tetragonal MnFeIr₂Co₂In₂ (space group P4̄m2) | PET-OMat-S (machine-learned potential) | lowest optical phonon frequency at Γ (imaginary shown as negative) 55.40 cm⁻¹
trigonal ScGaN₂ (space group P3m1), at 1.5 GPa | PBEsol | lowest optical phonon frequency at Γ (imaginary shown as negative) 146.0 cm⁻¹ | average high-frequency dielectric constant 6.582 | n_avg (long-wavelength limit, mean over directions) 2.566 | double refraction (n_e − n_o) -0.036
rhombohedral Y₄PdCu₂Zn (space group R3̄m) | MACE-MPA-0 (machine-learned potential) | lowest optical phonon frequency at Γ (imaginary shown as negative) 54.04 cm⁻¹
rhombohedral InGaN₂ (space group R3̄m) | SevenNet-0 (machine-learned potential) | lowest optical phonon frequency at Γ (imaginary shown as negative) -97.91 cm⁻¹
orthorhombic In₂CuVS₄ (space group Amm2) | MACE-MPA-0 (machine-learned potential) (remark: doubtful: it relaxed to a cell whose proportions differ from the given one's by over 8%) | lowest optical phonon frequency at Γ (imaginary shown as negative) 39.72 cm⁻¹
tetragonal Tl₃MnCl₅ (space group I4/mcm) | PET-OMat-S (machine-learned potential) | lowest optical phonon frequency at Γ (imaginary shown as negative) -40.55 cm⁻¹
trigonal SnSi₅CGe₅ (space group P3m1) | PET-OMAD-S (machine-learned potential) | lowest optical phonon frequency at Γ (imaginary shown as negative) 39.79 cm⁻¹
C4H4N8O2 (space group P21/c), at 3 GPa | rVV10 | lowest optical phonon frequency at Γ (imaginary shown as negative) 65.96 cm⁻¹
trigonal La₃Sb₂Te (space group P3̄m1) | HSE06 | lowest optical phonon frequency at Γ (imaginary shown as negative) 68.26 cm⁻¹
Ta4Mo2C3 (space group P3m1) | PBEsol | lowest optical phonon frequency at Γ (imaginary shown as negative) 61.73 cm⁻¹
SnZnTe2 (space group P3m1) | r²SCAN+D3(BJ) | lowest optical phonon frequency at Γ (imaginary shown as negative) 17.59 cm⁻¹
tetragonal MnPd₅Sb (space group P4/mmm) | LDA | lowest optical phonon frequency at Γ (imaginary shown as negative) 103.4 cm⁻¹
rhombohedral Ta₂NbMo₃ (space group R3̄m) | HSE06 | lowest optical phonon frequency at Γ (imaginary shown as negative) 126.6 cm⁻¹
scheelite-type CaMoO₄, +2% biaxial strain in the (001) plane, other dimensions held | PBEsol | lowest optical phonon frequency at Γ (imaginary shown as negative) 109.7 cm⁻¹ | average high-frequency dielectric constant 3.961 | n_avg (long-wavelength limit, mean over directions) 1.990 | double refraction (n_e − n_o) 0.008 [expt.: unstrained CaMoO4 (powellite, I41/a): size of the birefringence 0.011 (at 589 nm); unstrained CaMoO4 (powellite, tetragonal, I41/a): refractive index 1.974 (at 589 nm)]
orthorhombic AuCu₅Sn₂ (space group Pmm2) | SevenNet-l3i5 (machine-learned potential) | lowest optical phonon frequency at Γ (imaginary shown as negative) 50.68 cm⁻¹
orthorhombic CrRuP (space group Pnma) | SevenNet-l3i5 (machine-learned potential) | lowest optical phonon frequency at Γ (imaginary shown as negative) 66.83 cm⁻¹
monoclinic AuNiS₂ (space group P2/c) | PET-OMat-S (machine-learned potential) | lowest optical phonon frequency at Γ (imaginary shown as negative) 42.88 cm⁻¹
tetragonal Hf₂ZrTiO₈ (space group P4̄2m), -1% biaxial strain in the (001) plane | PBEsol | lowest optical phonon frequency at Γ (imaginary shown as negative) 100.7 cm⁻¹ | average high-frequency dielectric constant 5.656 | n_avg (long-wavelength limit, mean over directions) 2.378 | double refraction (n_e − n_o) -0.003
rhombohedral Na₂LiWO₃Cl₃ (space group R3) | PET-OMAD-S (machine-learned potential) | lowest optical phonon frequency at Γ (imaginary shown as negative) 37.22 cm⁻¹
15R-ZnS | PBEsol | lowest optical phonon frequency at Γ (imaginary shown as negative) 48.18 cm⁻¹ | average high-frequency dielectric constant 6.067 | n_avg (long-wavelength limit, mean over directions) 2.463 | double refraction (n_e − n_o) 0.010 [expt.: ZnS (cubic, F-43m): refractive index 2.4 (at 632 nm, 298 K); ZnS (sphalerite, F-43m): electronic permittivity 5.2; ZnS (wurtzite, P63mc): size of the birefringence 0.02]
NbTa8 (space group I4/mmm) | PET-OMat-S (machine-learned potential) | lowest optical phonon frequency at Γ (imaginary shown as negative) 73.48 cm⁻¹
rhombohedral RhCo₃Ag (space group R3m) | MACE-MPA-0 (machine-learned potential) | lowest optical phonon frequency at Γ (imaginary shown as negative) 56.70 cm⁻¹
orthorhombic CoCu₂Al₂ (space group Imm2) | PET-OMat-S (machine-learned potential) | lowest optical phonon frequency at Γ (imaginary shown as negative) 133.8 cm⁻¹
KVN2 (space group Fd-3m) | PET-OMat-S+D3(BJ) (machine-learned potential) | lowest optical phonon frequency at Γ (imaginary shown as negative) -153.1 cm⁻¹